Simulation summary

Crystal	Space group	Case	Theory	Remark	Quadrupolar coupling constant of ⁹¹Zr [MHz]
monoclinic zirconium oxide	P2_1/c, No. 14	Al(Zr)-H(i), charge -1, spin 1/2, about C1 symmetry, nucleus: Zr with 7 O at 2.08 to 2.41 Å, with the most spin	PBEsol on HSE06 geometries	not checked against measurements; this charge is never the stable one	-32.8